DFT results

Crystal & Symmetry & Case & Method & Mean density of states in a window of roughly ±0.4 eV centred on E_F [states/eV per atom] \\
\hline
rhombohedral Ta3Ti2V2C7 & R-3m & substitutional germanium on the carbon site (Ge(C)) (next to 3 Ta and 3 Ti), 14.3% Ge & optB88-vdW & 0.434 \\